HSE06 + spin-orbit coupling gives electrons in PbS (Cmcm, orthorhombic) a Seebeck coefficient S at T = 900 K and doping concentration 1e+18 cm⁻³ of -674 uV/K, a Seebeck coefficient S at T = 900 K and doping concentration 1e+19 cm⁻³ of -477 uV/K, a Seebeck coefficient S at T = 900 K and doping concentration 1e+20 cm⁻³ of -287 uV/K and a Seebeck coefficient S at T = 900 K and doping concentration 1e+21 cm⁻³ of -120 uV/K.
r²SCAN + spin-orbit coupling predicts that electrons in Na3VOS3 (Cmc2_1, orthorhombic) (remark: The electrons are so heavy that they may hop rather than move in bands, which the calculation assumes) has a Seebeck coefficient S at T = 900 K and doping concentration 1e+18 cm⁻³ of -812 uV/K, a Seebeck coefficient S at T = 900 K and doping concentration 1e+19 cm⁻³ of -613 uV/K, a Seebeck coefficient S at T = 900 K and doping concentration 1e+20 cm⁻³ of -415 uV/K and a Seebeck coefficient S at T = 900 K and doping concentration 1e+21 cm⁻³ of -214 uV/K.